Computed values

Crystal	Space group	System	Method	Result
YNbO4	Cmmm	-	PET-OMat-S (machine-learned potential)	GH 70.13 GPa; polycrystalline Young's modulus (Hill) 184.3 GPa; Hill-averaged Poisson ratio 0.314; aggregate compressional wave velocity VP 7.209 km s⁻¹; transverse sound velocity vt of the polycrystalline aggregate 3.752 km s⁻¹; Debye characteristic temperature from elastic data 523.0 K
ordered Mg0.75Zn0.25O	C2/m	C2/m order with 42% unlike pairs	GGA-PBEsol	unit cell dimension a 9.904 Å; b 2.991 Å; lattice constant c 5.174 Å; density ρ 4.452 g/cm3; average nearest-neighbor distance 2.104 Å